Crystal & Symmetry & Case & Method & Remark & Result & experiment \\
\hline
LaY4Co4 & P-3m1 & - & DFT (PBEsol) & - & energy of formation -0.2 eV per atom & - \\
KNa₂Li₂Bi₄ & #139 & - & r²SCAN+rVV10 & - & density 6.48 g/cm³; energy above competing phases 37 meV/atom; cohesive energy 2.28 eV/atom; states at Fermi level 0.29 per eV per atom & - \\
KZn2As2 & I4/mmm & - & rev-vdW-DF2 & - & net moment 0.0 μB per atom & - \\
Mo₂Ga₂C & #194 & - & r2SCAN meta-GGA & - & volume 14 Å³ per atom & - \\
K2HgSnTe4 & I-42m & - & r²SCAN+rVV10 with independent particles and HSE06's gap, where absorption reaches 1 per μm & by direct transitions alone, 0.51 eV above the indirect gap & photon energy at which absorption reaches 1 per μm 1.61 eV & - \\
YBiO₂(TeO₃) & #8 & - & r2SCAN meta-GGA & - & calculated band gap 2.3 eV & - \\
Th₃Al₂C & #213 & - & r2SCAN meta-GGA & - & root-mean-square Fermi velocity 1.71 10⁵ m/s & - \\
Cd2SiO4 & Fddd & - & r2SCAN meta-GGA & - & density-of-states mass of the electrons 0.32 mₑ; electron mass in the lightest direction 0.29 mₑ; electron mass in the heaviest direction 0.35 mₑ; electrons' distance to the next band at their edge 3.69 eV; density-of-states mass of the holes 4.67 mₑ; hole mass in the lightest direction 2.86 mₑ & - \\
Li₃AuS₂ & #132 & - & r²SCAN+rVV10 & - & net moment 0.0 μB per atom & - \\
Li₂Be₃Si & #166 & - & r2SCAN meta-GGA & - & net moment 0.0 μB per atom & - \\
LiBa₂TcO₆ & #225 & - & HSE06 hybrid DFT & - & calculated least direct gap 2.30 eV & - \\
Sr₂ZrTeO₆ & #148 & - & r2SCAN meta-GGA & - & volume 14 Å³ per atom & - \\
Li₂Hg₃ & #127 & - & r2SCAN meta-GGA & - & width of the hyperbolic range of photon energy 0.00 eV; chroma C* 8; lightness L* 87; redness a* 5; yellowness b* 7; least plasma energy over polarisations 5.76 eV & - \\
NaPb₂BrF₄ & #123 & - & r2SCAN meta-GGA & - & volume 19 Å³ per atom & - \\
RhIr & R-3m & - & r2SCAN meta-GGA & - & calculated band gap 0.0 eV & - \\
Zr₂N & #136 & - & r2SCAN meta-GGA & - & energy of formation -1.4 eV per atom & - \\
Ti2O3F2 & Cm & - & HSE06 hybrid DFT & - & calculated band gap 3.1 eV & - \\
half-Heusler lithium zinc nitride & - & - & r2SCAN meta-GGA & - & net moment 0.0 μB per atom & - \\
ZnB₂₈N₂₈ & #150 & - & r²SCAN+D4 & - & energy of formation -1.3 eV per atom & - \\
TiRh & #63 & wavelength: 633, thickness: 10 & r2SCAN meta-GGA & - & least plasma energy over polarisations 1.30 eV; reflectance at 633 nm 54 %; plasmonic quality −ε1/ε2 at 633 nm 0.00; lightness L* 76; redness a* 4; yellowness b* -2 & - \\
Cd₃TeO₆ (cadmium orthotellurate) & #146 & - & r2SCAN meta-GGA & - & mean electron mass 0.22 electron masses & - \\
tetragonal perovskite TiSnO₃ & - & - & HSE06 hybrid DFT & - & calculated least direct gap 3.31 eV & - \\
AgAuGa₂Te₄ & #82 & temperature: 300 & r2SCAN meta-GGA & - & lattice thermal conductivity in its best direction at 300 K by the Boltzmann equation in r2SCAN 0.50 W/(m K); mean lattice thermal conductivity with one isotope of each element at 300 K by the Boltzmann equation in r2SCAN 0.48 W/(m K); mean width of the phonons, as a share of their frequency, in r2SCAN at 300 K 7.7 %; share of the lattice thermal conductivity that is tunnelling between modes in r2SCAN at 300 K 22 %; share of the heat-carrying phonons' scattering that is by four-phonon collisions at 300 K by the Boltzmann equation in r2SCAN 32 %; free path beyond which half of the heat is carried at 300 K by the Boltzmann equation in r2SCAN 6.0 nm & - \\
CsCl-type silver chloride & - & - & r²SCAN+rVV10 & - & density 6.24 g/cm³; energy above competing phases 104 meV/atom; cohesive energy 2.81 eV/atom & AgCl (Fm-3m): cohesive energy = 533.3 kJ/mol (enthalpy of atomisation at 298.15 K); AgCl (halite type, Fm-3m): density = 5.55 g/cm³ (X-ray density) \\